Computed values

Q: What does PBEsol ΔSCF on r²SCAN+rVV10 geometries give for a Si atom (bonded to 2 H and 2 N) of intact adsorbed SiH2(NMe2)2 on Ir(111)-(2×2)-O (θ = 1/4, fcc sites) (coverage 0.98 per nm²) (remark: its lab check passed, but had no case like this; at best metastable, as a reacted form is lower)?
A: The Si 2p3/2 binding energy (referenced to the Fermi level, calibrated to one measured line) is 100.83 eV.

Task: estimate the HSE06-D3(BJ)//r²SCAN+rVV10 with a ωB97M-V cluster correction result for the etch step (*Si)2SnF2 → the surface without it + SnF2(g) (SnF2 leaving; once the site has reacted with 1 F2; Sn in place of the reacting Si atom) on Si(100)-(2×1), with one F on each dimer atom (1.18 nm² cell) (remark: r2SCAN+rVV10 missed its lab check on barriers; a higher saddle may lie on the way; the saddle covers only a later part of the step; the saddle may be that of another motion).
Answer: activation barrier 1.37 eV and overall activation barrier including desorption (largest uphill energy difference from any state to a later one) 2.21 eV

Q: What does LDA give for rutile TiO2 with 1 Y for Ti and 1 interstitial Li in 16 formula units (lowest arrangement found, stress-free, space group P1, the ideal rutile cell's axes a ≤ b) (remark: the same calculation in PBEsol on the r2SCAN+rVV10 structure missed its lab check; the rutile cell can't hold a distortion that may lower it)?
A: The ε<sub>∞</sub> along a is 6.86, the high-frequency relative permittivity ε<sub>∞</sub> in the b direction is 6.88 and the clamped-ion dielectric constant in the c direction is 8.09.

Q: What does PBE0-D3(BJ)//ωB97X-D3(BJ) give for the vapor-phase protonolysis of Sc(N(CH<sub>3</sub>)<sub>2</sub>)3 with CH<sub>3</sub>OH, yielding Sc(N(CH<sub>3</sub>)<sub>2</sub>)2(CH<sub>3</sub>O) + HN(CH<sub>3</sub>)<sub>2</sub> (remark: the same calculation in ωB97M-V missed its lab check on transition metals' reaction enthalpies)?
A: The molar reaction enthalpy Δ<sub>r</sub>H at T = 298 K is -78.1 kJ/mol.

Q: What does r2SCAN give for the W adatom on Si/W-terminated C11b WSi2(110) (ideal cut) (remark: this method missed its lab check on pure metals' adatoms; its lowest form is W on Si's site plus Si adatom; uses lower magnetic states in which it wasn't relaxed; this ideal face wouldn't be stable in equilibrium; may not be converged with the cell's size)?
A: The total activation energy of diffusion (E<sub>form</sub> + E<sub>mig</sub>) in the [-110] direction, stoichiometric crystal at 300 °C is 4.20 eV and the E<sub>a</sub> of diffusion ⊥ [-110], formation energy included, stoichiometric crystal at 300 °C is 4.11 eV.

Q: What does r²SCAN+rVV10//rev-vdW-DF2 give for the reaction MoH2(Cp)* → MoH(Cp)* + H* on Mo/Si-terminated tetragonal MoSi2(110) (remark: this method puts whole depositions too far uphill)?
A: The reaction energy for separately adsorbed reactants and products is -0.10 eV.

Q: What does PBEsol on HSE06 geometries give for a regular C-C bond with added 2 F (charge +1; spin moment 1 μB; 0.1 Å into the 4H-SiC from the interface at the Si face (0001) of 4H-SiC; nearest its centre are F at 1.3 Å, C at 1.4 Å and C at 1.7 Å) in a stack of SiO<sub>2</sub>/4H-SiC (polar faces, model 4) (remark: atoms' shifts narrowly missed their lab check; one small model of the interface; the passivant doesn't stay bonded at the defect; a bond of the stack has broken; the named bond stays whole, and another breaks)?
A: The defect-induced O 1s BE shift without final-state effects (one atom 3.7 Å from the defect center, lower signed value of the 2 site types there) is 0.17 eV, the defect-induced O 1s BE shift without final-state effects (one atom 3.7 Å from the defect center, higher signed value of the 2 site types there) is 0.36 eV, the defect-induced initial-state Si 2p core-level shift for one atom 3.7 Å from the defect center is 0.75 eV, the defect-induced initial-state C 1s core-level shift for one atom 3.9 Å from the defect center is 0.45 eV, the defect-induced initial-state C 1s core-level shift for one atom 4.0 Å from the defect center is 0.45 eV and the defect-induced initial-state Si 2p core-level shift for one atom 4.0 Å from the defect center is 0.74 eV.

Q: What does HSE06-D3(BJ)//r²SCAN+rVV10 with a ωB97M-V cluster correction give for the reaction O-SiH3* + iPrOH → O-SiH2(OiPr)* + H2 (co-reactant's ligand exchange; following O-H* + SiH3(NiPr2) → O-SiH3* + HNiPr2; the grafted Si is bonded to one O of the surface) on SiO<sub>2</sub>(101) (α-cristobalite, 4.9 single silanols/nm²) (1.63 nm² cell) (remark: not checked against measurements)?
A: The reactant E<sub>ad</sub> (negative for exothermic adsorption) is -0.88 eV, the ΔE<sub>rxn</sub> (separated reactants → separated products) is -1.39 eV, the relative energy of the adsorbed product state before desorption (separated reactants = 0) is -1.45 eV and the ΔE<sub>des</sub> (gaseous product) is 0.06 eV.

Q: What does r²SCAN ΔSCF on HSE06 geometries give for a Si atom (bonded to 4 N at 1.67 to 1.90 Å; 3.3 Å from the defect's centre; 2.4 Å into the amorphous Si3N4 from the interface) at a Si dangling bond (backed by three N) with Al in place of the Si (charge +2; 1.4 Å into the amorphous Si3N4 from the interface) in a stack of SiO<sub>2</sub>/Si<sub>3</sub>N<sub>4</sub> (remark: atoms' shifts narrowly missed their lab check; one small model of the interface; atoms move off their sites; a final state kept from drawing electrons into an empty level; the frozen core made Si's shifts 12% too large in test molecules)?
A: The Si 2p chemical shift relative to the same atom in the absence of the defect is 1.37 eV.

Q: What does r2SCAN give for an In atom (bonded to 6 O; 3.56 Å from the defect) at an O vacancy (charge +2; the missing O was bonded to 3 In and 2 Zn; nearest metals In at 2.3 Å, Zn at 2.5 Å, In at 2.5 Å, Zn at 2.5 Å and In at 2.6 Å) in amorphous In-Ga-Zn oxide (In:Ga:Zn = 4:1:1) (remark: such values missed their lab check, which had only other elements; a learned potential made the glass; includes a lasting rearrangement of the glass)?
A: The ¹¹⁵In quadrupole coupling C_Q (eQV_zz/h) is 90 MHz and the η (EFG) is 0.52.

Q: What does r²SCAN-D4//ωB97X-D3(BJ) give for the gas-phase dissociative electron attachment e⁻ + SbCl2(NEt2) → SbCl2⁻ + NEt2 (remark: not checked against measurements; a ground state's spin is unsure)?
A: The thermochemical threshold E<sub>th</sub>(0 K) is 0.42 eV.

Q: What does r²SCAN ΔSCF on HSE06 geometries give for an O atom (bonded to 2 Al at 1.70 to 1.76 Å with an angle of 145°; 4.4 Å from the defect's centre; 5.5 Å into the amorphous Al2O3 from the other interface) at an O vacancy (charge 0; 4.2 Å into the amorphous Al2O3 from the interface) in a stack of amorphous HfO2 on amorphous Al2O3 (remark: atoms' shifts narrowly missed their lab check; one small model of the interface; not converged with the cell's size)?
A: The O 1s chemical shift relative to the same atom in the absence of the defect is 0.16 eV.